Calculated properties

Crystal, Case, Method, Remark, Result
gaseous AlBr3(NHMe2), name: tribromo(dimethylamine)aluminium, G0W0@ωB97X-D3(BJ)//ωB97X-D3(BJ), not checked against measurements, "IE of occupied level 14, numbered from the top with degenerate levels merged 22.8 eV; IE of occupied level 15, numbered from the top with degenerate levels merged 23.5 eV; IE of occupied level 16, numbered from the top with degenerate levels merged 23.6 eV; IE of occupied level 17, numbered from the top with degenerate levels merged 24.1 eV; IE of occupied level 18, numbered from the top with degenerate levels merged 30.5 eV"
gaseous P(SiMe3)Cl2, name: dichloro(trimethylsilyl)phosphine, G0W0@ωB97X-D3(BJ)//ωB97X-D3(BJ), not checked against measurements, "IE of occupied level 14, numbered from the top with degenerate levels merged 22.4 eV; IE of occupied level 15, numbered from the top with degenerate levels merged 23.3 eV; IE of occupied level 16, numbered from the top with degenerate levels merged 25.0 eV; IE of occupied level 17, numbered from the top with degenerate levels merged 26.1 eV"
gaseous Sb(SMe)3, name: tris(methanethiolato)antimony, G0W0@ωB97X-D3(BJ)//ωB97X-D3(BJ), not checked against measurements, "IE of occupied level 14, numbered from the top with degenerate levels merged 24.1 eV; IE of occupied level 15, numbered from the top with degenerate levels merged 24.4 eV"
gaseous SnCl3(OCH2CF3), "name: trichloro(2,2,2-trifluoroethoxo)tin", G0W0@ωB97X-D3(BJ)//ωB97X-D3(BJ), not checked against measurements, "IE of occupied level 14, numbered from the top with degenerate levels merged 17.3 eV; IE of occupied level 15, numbered from the top with degenerate levels merged 18.1 eV; IE of occupied level 16, numbered from the top with degenerate levels merged 19.6 eV; IE of occupied level 17, numbered from the top with degenerate levels merged 20.7 eV; IE of occupied level 18, numbered from the top with degenerate levels merged 22.7 eV; IE of occupied level 19, numbered from the top with degenerate levels merged 25.3 eV"
gaseous In(OiPr)3, name: triisopropoxoindium, G0W0@ωB97X-D3(BJ)//ωB97X-D3(BJ), not checked against measurements, "IE of occupied level 14, numbered from the top with degenerate levels merged 18.9 eV; IE of occupied level 15, numbered from the top with degenerate levels merged 19.3 eV; IE of occupied level 16, numbered from the top with degenerate levels merged 22.4 eV; IE of occupied level 17, numbered from the top with degenerate levels merged 23.7 eV; IE of occupied level 18, numbered from the top with degenerate levels merged 24.0 eV; IE of occupied level 19, numbered from the top with degenerate levels merged 24.8 eV"
gaseous GaCl2(dmae), name: dichloro(2-dimethylaminoethoxo)gallium, G0W0@ωB97X-D3(BJ)//ωB97X-D3(BJ), not checked against measurements, "IE of occupied level 14, numbered from the top with degenerate levels merged 17.7 eV; IE of occupied level 15, numbered from the top with degenerate levels merged 18.0 eV; IE of occupied level 16, numbered from the top with degenerate levels merged 20.2 eV; IE of occupied level 17, numbered from the top with degenerate levels merged 22.0 eV; IE of occupied level 18, numbered from the top with degenerate levels merged 24.1 eV; IE of occupied level 19, numbered from the top with degenerate levels merged 24.2 eV"
gaseous MgH(NEtMe), name: (ethylmethylamido)hydridomagnesium, G0W0@ωB97X-D3(BJ)//ωB97X-D3(BJ), not checked against measurements, "IE of occupied level 14, numbered from the top with degenerate levels merged 26.8 eV"